Simulation summary

HISS gives the Ir(Pt) defect in Al4Pt3Rh (R3, #146) (1 out of 12) a density of states within about 0.4 eV of the Fermi level of 0.353 states/eV per atom. r2SCAN+rVV10 predicts that the neutral Fe(Sc) defect in Fe4ScTa (F-43m, #216) (simulation box of 24 atoms) has a density of states within about 0.4 eV of the Fermi level of 0.560 states/eV per atom, a spin polarisation near the Fermi level of -5.26 %, a net spin moment of the cell of 33.97 μB and a largest spin moment on one atom of 3.115 μB. HSE12s gives Cu2GeSeTe2 (Imm2) a calculated band gap of 0.00 eV. BEEF-vdW predicts that the Si(P) defect in HMgNa3O8P2 (P-1, #2) (1 out of 6) (remark: doubtful: it includes the strain energy of another functional's geometry) has a substitution energy of 1.36 eV. r2SCAN+rVV10 predicts that a (11-20)-oriented surface of CoRu2 (P-6m2, #187) (film 5.3 angstroms in thickness) (remark: doubtful) has a work function of 4.49 eV. HSEsol gives a (110)-oriented surface of CuInMgPt (F-43m, #216) (film 11.2 angstroms in thickness) a calculated band gap of 0.00 eV. HSE predicts that a (001)-oriented surface of CGa2Nb3 (P4_132, #213) (film 3.5 angstroms in thickness) (remark: doubtful: it includes the strain energy of another functional's geometry) has a surface energy of 2.65 J/m2. MS-PBEl gives a (001)-oriented surface of CrW2 (Cmcm, #63) (film 10.9 angstroms in thickness) (remark: doubtful: it includes the strain energy of another functional's geometry) a surface energy of 3.44 J/m2.